r²SCAN+rVV10 gives tetragonal Ca$_2$FeRuSi$_2$ (#115) a volumetric mass density of 4.24 g/cm³, an E$_{compound}$ − E$_{competing}$ phases of 78 meV/atom, a cohesive energy of 4.77 eV per atom and a total DOS at the Fermi energy of 0.33 per eV per atom.